Formula, Symmetry, Case, Method, Remark, Result, lab value
Hg2Zn3Te5, I-4m2, "(100) surface, 4.4 Å film", r²SCAN, -, ionization potential (IP) 5.15 eV, -
AuSn2Sb (11-20), "R3m, rhombohedral", film thickness 6.2 Å, HSEsol, doubtful, electronic density of states near the Fermi level (within about 0.2 eV) 0.344 states/eV per atom, -
CaYPt2, "Fm-3m, cubic", "Au-on-Pt substitution (Au(Pt)), 1/16 substitution", r2SCAN+SOC, doubtful, substitution energy E_sub 0.42 eV, -
MgMn2F6 (0001), "R-3, rhombohedral", film thickness 15.2 Å, r2SCAN+rVV10, doubtful: the cell's symmetry or starting geometry may have kept it from a lower structure, ionization potential (IP) 6.65 eV, -
delta-Ni2Al3, "P-3m1, trigonal", -, r²SCAN, -, a 4.004 angstrom; unit-cell edge length c 4.859 angstrom; calculated density 4.883 g/cm^3; ⟨dNN⟩ 2.419 angstrom; mean nearest-neighbour (NN) distance of nickel for a coordination number of 11 2.528 angstrom, "a = 4.028, c = 4.891 Å (hexagonal), density 4.76 g/cm³ (hexagonal)"
K2HSBr, "P2_1/m, monoclinic", -, r2SCAN+D4, -, ΔEf -1.41 eV atom⁻¹, -
Ta2Mo5 (10-11), "R-3m, rhombohedral", film thickness 3.8 Å, EAM (force field), -, surface energy per unit area 2.72 J/m2, -
CaInVF6, "P312, trigonal", "neutral Ca self-interstitial (Ca(i)), calculated in a cell of 27 atoms", GGA-PBEsol, -, maximum change in position of a host atom 0.332 angstrom, -
K2Li2SSe, "P4mm, tetragonal", "neutral S on the Se site (S(Se)), pure-element reservoirs, 24-atom supercell", HSE, doubtful: it includes the strain energy of another functional's geometry, E_f -0.02 eV, -
La2Ir2RuNi, C2/m, -, r²SCAN, -, mixing enthalpy with respect to R-3m La2Ru3Ni and R-3m La2Ir3Ni 5.629 meV/atom, -
Cu5PdAu6In4, Fmmm, -, PET-OMAD-S (machine-learned potential), -, volume per atom 16.0 A^3/atom, -
MgVI4, -, "neutral I vacancy (Vac(I)) (next to 1 Mg and 2 V) in a sheet, calculated in a cell of 36 atoms", HSE, -, thickness between the outermost atoms 3.380 angstrom; average outward displacement of the defect's nearest neighbors 0.053 angstrom; maximum change in position of a host atom 0.192 angstrom, -
InTaO4, "I4_1md, tetragonal", "neutral O vacancy (V(O)) (next to 1 In and 2 Ta), calculated in a cell of 24 atoms", GGA-PBEsol, -, onset energy of strong light absorption (abs. coeff. 10/μm) 2.225 eV; power reflection coefficient at 589 nm 23.90 %; n(589 nm) 2.883; extinction coefficient k at 589 nm 0.275; n(193 nm) 1.814; extinction coefficient k at 193 nm 1.429, -
La2BiTe (11-20), "R-3m, rhombohedral", film thickness 4.6 Å, GGA-PBEsol, -, computed band gap 0.00 eV, -
Fe3Ni2 (1 0 0), "Pmna, orthorhombic", film thickness 8.0 Å, r²SCAN, -, magnetic moment per atom 1.97 μ_B/atom, -
Mg2Hg2STe3, "Pm, monoclinic", -, PET-OMat-S (machine-learned potential), -, transverse elastic wave velocity in the polycrystal 1.477 km s⁻¹; elastic-constant Debye temperature TD 154.4 K, -
ZrPt2Se4Te2, "Cm, monoclinic", "two-dimensional crystal, number of layers: 2", HLE17, -, electronic density of states near the Fermi level (within about 0.2 eV) 0.171 states/eV per atom, -
Ta2Si, "I4/mcm, tetragonal", "Mg-on-Ta substitution (Mg(Ta)), 1/16 substitution", r2SCAN+SOC, -, electronic density of states near the Fermi level (within about 0.4 eV) 0.481 states/eV per atom, -
Sc2ZnAl2 (1 0 0), "P4/mbm, tetragonal", film thickness 13.1 Å, SG4, -, electronic density of states near the Fermi level (within about 0.2 eV) 0.811 states/eV per atom, -
V6IrNi, "Pm-3, cubic", "Co-on-Ni substitution (Co(Ni)), 1/4 substitution", r²SCAN, -, a 4.699 angstrom; mean distance between the dopant and its 12 nearest neighbours 2.607 angstrom; relative change in volume per atom -0.116 %, -
Ag8Al3 (0 0 1), "C2/m, monoclinic", film thickness 10.1 Å, GGA-PBEsol, -, workfunction 4.28 eV, -
Mo4S5Te3, Pm, "neutral S interstitial, 24-atom cell, from the pure elements", N12, doubtful: it includes the strain energy of another functional's geometry, E_f 1.20 eV, -
MgNb2Ir3 (1 0 1), "P4/mmm, tetragonal", film thickness 11.3 Å, GGA-PBEsol, -, workfunction 4.22 eV, -
AtBr2Cl, Cmc21, -, rVV10, -, CBM effective mass 0.48 mₑ, -